compound; space group; system; functional; remark; result
gaseous GaMe(dmae); -; name: (2-dimethylaminoethoxo)(methyl)gallium; binary-encounter-Bethe (BEB) theory on G0W0 levels//ωB97X-D3(BJ); not checked against measurements; "total electron-impact ionization cross section at 8 eV 0.292 Å²; total electron-impact ionization cross section at 10 eV 0.756 Å²; total electron-impact ionization cross section at 12 eV 1.66 Å²; total electron-impact ionization cross section at 15 eV 3.63 Å²; total electron-impact ionization cross section at 20 eV 8.22 Å²; total electron-impact ionization cross section at 30 eV 15.0 Å²"
reaction Rh(MeCp)(chd)* + O* → Rh(chd)* + cyclo[C(CH3)(O)CHCHCHCH]* on Rh(100); -; chd: 1,3-cyclohexadiene; r2SCAN+rVV10//rev-vdW-DF2; "the same calculation in rev-vdW-DF2 missed its lab check; an adsorbed state has a lower form, perhaps behind a barrier; the path may rise further; only an estimate, as no saddle converged"; E_TS − E_IS, with the reactants adsorbed separately as the initial state 0.45 eV
a shorted capacitor of wurtzite Al0.67Sc0.33N (0001) on W(110) and under Al(111); -; 8 cation planes thick, ordered alloy with zigzag chains of the rarer cation, bcc W and fcc Al strained to fit the film, abrupt single-domain model; LDA on r2SCAN+rVV10 geometries; "not checked against measurements; an electrode reconstructed; such voltages were far off in lab checks, mostly with the wrong sign"; built-in potential difference at zero D field (electron SBH, top minus bottom) -0.15 V
nitrogen on the oxygen site near the SiO2/Si3N4 interface; -; 0.3 Å deep in the a-Si3N4 layer measured from interface 2, bonded to 2 Si; HSE06 hybrid DFT; "one site in one model; the glass itself may hold the carrier; this method missed its lab check; includes rebonding"; "Franck–Condon (vertical) transition level from charge +1 to 0, above E_v of a-Si3N4 4.31 eV; E_relax after vertical transition (+1 → 0) 3.82 eV; ΔQ (+1/0) 5.2 amu^½ Å"
Al2O3 film on the Al0.25Ga0.75N(0001) substrate; -; "O atom (bonded to 3 Al at 1.78 to 1.90 Å; 2.3 Å from the defect's centre; 3.3 Å into the amorphous Al2O3 from the interface at the N face (000-1) of Al0.25Ga0.75N) at an O vacancy (charge 0; 1.7 Å into the amorphous Al2O3 from the interface at the N face (000-1) of Al0.25Ga0.75N) in a stack"; HSE06 hybrid DFT; "one small model of the interface; the glass has partly ordered; atoms move off their sites; a bond of the stack has broken"; ground-state intrinsic atomic orbital (IAO) charge on the oxygen atom -0.90 e
non-crystalline In–Ga–Zn oxide with [In]:[Ga]:[Zn] = 1:2:1; -; O atom (bonded to 2 In and 2 Ga at 1.85 to 2.36 Å), non-defective cell, melt-quench realization 5; HSE06 on r2SCAN geometries; "such values missed their lab check; a learned potential made the glass"; NQCC C_Q for ¹⁷O -2.17 MHz
Co at the CSL interface of Ir(111) with two graphene layers; -; lowest-energy site, 1 solute per 0.83 nm², 13:16 surface-cell match, 13.9° rotation, graphene strained -0.5% and -0.5%; r2SCAN+rVV10; an idealized interface, with no sites tried inside the graphene; "minimum Co-Ir distance from the solute 2.63 Å; atoms-in-molecules (AIM) charge of the Co solute atom 0.65 e; magnetic moment of the Co solute (Hirshfeld) 2.01 μ_B; volume of the Voronoi polyhedron around the Co solute 13.6 Å^3"
4H-carborundum; #186; Mg-As pair (Mg(Si)–As(Si)), 4H polytype, charge +1, spin 1, on the hexagonal site of Si and the quasi-cubic site of Si, about Cs symmetry, nucleus: Mg with 4 C at 2.07 to 2.13 Å, part of the defect, 2.13 Å from the atom with the most spin; DD-PBE0 on HSE06 geometries; -; "magnesium-25 quadrupole coupling constant eQV_zz/h -10.6 MHz; spin density integrated over the atom's Voronoi cell 0.097 electrons"
rutile titanium(IV) oxide; #136; Cr incorporated on the Ti sublattice, charge 0, spin 1, about C2 symmetry, nucleus: Ti with 6 O at 1.90 to 2.01 Å, 2.93 Å from the atom with the most spin, mean of 2 alike; PBEsol on HSE06 geometries; hardly checked against measurements for such a metal; "A_iso(⁴⁷Ti) -3.43 MHz; ⁴⁷Ti anisotropic hyperfine coupling b (A∥ = a + 2b) -0.23 MHz"
O-vacancy–H complex near the SiO2/Si0.75Ge0.25(110) interface (Si0.75Ge0.25 strained to Si); -; 0.3 Å from interface 1 on the amorphous SiO2 side; HISS; "one site in one model; shallow levels aren't counted"; "thermodynamically stable charge state for E_F at the Si0.75Ge0.25 valence band maximum 1 e; stable charge state at the CBM of Si0.75Ge0.25 -1 e"
Ga-site vacancy with 2 H atoms added, near the interface of Al2O3 on (0001) GaN; -; distance from interface 1 3.4 Å, within GaN, (0001) Ga-face in contact with Al2O3; HSE06 hybrid DFT; "one site in one model; a metastable level; this method missed its lab check"; defect transition level (0/-1) above E_V of GaN 1.08 eV
SiH2IOH + H2O → SiH2(OH)2 + HI (gas-phase protonolysis); -; -; transition-state theory with Eckart tunneling on CCSD(T)//ωB97X-D3(BJ); "the same calculation in ωB97M-V missed its lab check on rates; its basis overbinds saddles with such heavy atoms, so the barrier is probably too low"; "decadic logarithm of the reaction rate constant in cm³ per molecule per second at 100 °C in the high-pressure limit -21.5; decadic logarithm of the reaction rate constant in cm³ per molecule per second at 200 °C in the high-pressure limit -19.9; decadic logarithm of the reaction rate constant in cm³ per molecule per second at 300 °C in the high-pressure limit -18.8; decadic logarithm of the reaction rate constant in cm³ per molecule per second at 400 °C in the high-pressure limit -18.0"
gas-phase reaction GaF3(py) → GaF3 + pyridine; -; py: pyridine; a collision-limit estimate on r2SCAN-D4//PBE0-D3(BJ); not checked against measurements; "log10 of an upper bound on the high-pressure rate constant in s⁻¹ at 200 °C -0.7; log10 of an upper bound on the high-pressure rate constant in s⁻¹ at 300 °C 2.5"
non-crystalline In–Ga–Zn oxide with [In]:[Ga]:[Zn] = 3:2:1; -; "In atom (bonded to 6 O; 3.64 Å from the defect) at an O vacancy holding one H (charge +1; as H on metal; the missing O was bonded to 1 In, 1 Ga and 1 Zn; nearest metals Ga at 1.8 Å, In at 2.1 Å, Zn at 2.3 Å, Ga at 3.1 Å and In at 3.7 Å)"; r2SCAN meta-GGA; "such values missed their lab check, which had only other elements; a learned potential made the glass"; "¹¹⁵In C_Q -90 MHz; electric field gradient asymmetry parameter 0.56"
adsorbate-free Cu(111); -; "band of the bend of CH bonded to two C (the 5th highest in wavenumber of 8 such; 2 modes per cell) at the reacting site after the step aniline → NHPh* + H* (aniline dissociates at a bond to H), 0.9 nm² supercell"; r2SCAN+rVV10; "not checked against measurements; the product may have lower forms"; integrated IR absorption intensity per cell, polarised along the surface normal 0.1 km/mol
acetic acid adsorbed on diamond(111), with one H on each top C atom; -; molecularly adsorbed at 1.14 per nm²; r2SCAN+rVV10; not checked against measurements; E_ads (negative for stable adsorption) -0.29 eV